Calculated properties

Formula, Symmetry, Theory, Result
monoclinic ScSeS, "C2/m, no. 12", DFT (r2SCAN), mean Bader basin volume (Sc) 10.5 Å³; mean Bader basin volume (Se) 29.5 Å³; mean Bader basin volume (S) 28.1 Å³
orthorhombic Nb4Mo11B20, "Immm, no. 71", DFT (r2SCAN), mean Bader basin volume (Nb) 10.8 Å³; mean Bader basin volume (Mo) 12.6 Å³; mean Bader basin volume (B) 8.0 Å³
monoclinic Sr2PdSn2, "C2/m, no. 12", DFT (r2SCAN), mean Bader basin volume (Sr) 21.1 Å³; mean Bader basin volume (Pd) 28.2 Å³; mean Bader basin volume (Sn) 37.2 Å³
InSn4Bi, C2/m, DFT (r2SCAN), mean Bader basin volume (In) 26.6 Å³; mean Bader basin volume (Sn) 28.5 Å³; mean Bader basin volume (Bi) 32.2 Å³
tetragonal Zr2MnFe, "P4/mmm, no. 123", DFT (r2SCAN), mean Bader basin volume (Zr) 16.0 Å³; mean Bader basin volume (Mn) 20.1 Å³; mean Bader basin volume (Fe) 18.9 Å³
Hf3Rh2Pd2, C2/m, DFT (r2SCAN), mean Bader basin volume (Hf) 13.3 Å³; mean Bader basin volume (Rh) 20.3 Å³; mean Bader basin volume (Pd) 19.7 Å³
monoclinic ZrTi2Mn9, "C2/m, no. 12", DFT (r2SCAN), mean Bader basin volume (Zr) 15.6 Å³; mean Bader basin volume (Ti) 11.8 Å³; mean Bader basin volume (Mn) 15.3 Å³
orthorhombic Sr6Si5N2, "Pmmn, no. 59", DFT (r2SCAN), mean Bader basin volume (Sr) 20.6 Å³; mean Bader basin volume (Si) 31.2 Å³; mean Bader basin volume (N) 20.6 Å³
Ni3Ga, I4/mmm, DFT (r2SCAN), mean Bader basin volume (Ni) 11.1 Å³; mean Bader basin volume (Ga) 11.1 Å³
orthorhombic MnIr3, "Pmmn, no. 59", DFT (r2SCAN), mean Bader basin volume (Mn) 9.0 Å³; mean Bader basin volume (Ir) 15.6 Å³
ZnIn, Pm-3m, DFT (r2SCAN), mean Bader basin volume (Zn) 18.4 Å³; mean Bader basin volume (In) 23.0 Å³
K3LuV2O8, P21/m, DFT (r2SCAN), mean Bader basin volume (K) 19.3 Å³; mean Bader basin volume (Lu) 12.0 Å³; mean Bader basin volume (V) 7.5 Å³; mean Bader basin volume (O) 17.1 Å³
monoclinic Ag2Sc2US6, "C2/m, no. 12", DFT (r2SCAN), mean Bader basin volume (Ag) 21.2 Å³; mean Bader basin volume (Sc) 10.2 Å³; mean Bader basin volume (U) 18.9 Å³; mean Bader basin volume (S) 28.4 Å³
monoclinic AgMnP2S6, "C2, no. 5", r²SCAN+rVV10, mean Bader basin volume (Ag) 17.8 Å³; mean Bader basin volume (Mn) 10.7 Å³; mean Bader basin volume (P) 10.7 Å³; mean Bader basin volume (S) 26.0 Å³
rhombohedral strontium monoselenide, "R3m, no. 160", r²SCAN+rVV10, mean Bader basin volume (Sr) 20.0 Å³; mean Bader basin volume (Se) 41.3 Å³
orthorhombic K2CuAs, "Cmcm, no. 63", r²SCAN+rVV10, mean Bader basin volume (K) 22.5 Å³; mean Bader basin volume (Cu) 24.4 Å³; mean Bader basin volume (As) 39.0 Å³
monoclinic CsSr(N3)3, "C2/c, no. 15", DFT (r2SCAN), mean Bader basin volume (Cs) 35.4 Å³; mean Bader basin volume (Sr) 17.6 Å³; mean Bader basin volume (N) 14.3 Å³
V15Rh, Pm-3m, DFT (r2SCAN), mean Bader basin volume (V) 12.8 Å³; mean Bader basin volume (Rh) 20.1 Å³
Mg14NiMnO16, Pmmm, r²SCAN+U, mean Bader basin volume (Mg) 4.5 Å³; mean Bader basin volume (Ni) 8.7 Å³; mean Bader basin volume (Mn) 8.9 Å³; mean Bader basin volume (O) 13.8 Å³
tetragonal NaAc(CN2)2, "I422, no. 97", DFT (r2SCAN), mean Bader basin volume (Na) 8.9 Å³; mean Bader basin volume (Ac) 21.9 Å³; mean Bader basin volume (C) 5.8 Å³; mean Bader basin volume (N) 16.8 Å³
orthorhombic La4NiGa3, "Pmm2, no. 25", DFT (r2SCAN), mean Bader basin volume (La) 26.5 Å³; mean Bader basin volume (Ni) 22.3 Å³; mean Bader basin volume (Ga) 27.8 Å³
orthorhombic Cu4O(AsO4)2, -, r²SCAN+U, mean Bader basin volume (Cu) 10.8 Å³; mean Bader basin volume (As) 7.7 Å³; mean Bader basin volume (O) 13.9 Å³
monoclinic Sn4SeS5, "C2/m, no. 12", r²SCAN+rVV10, mean Bader basin volume (Sn) 18.3 Å³; mean Bader basin volume (Se) 26.2 Å³; mean Bader basin volume (S) 30.9 Å³
tetragonal HfCo2P2, "I4/mmm, no. 139", DFT (r2SCAN), mean Bader basin volume (Hf) 12.7 Å³; mean Bader basin volume (Co) 10.4 Å³; mean Bader basin volume (P) 14.4 Å³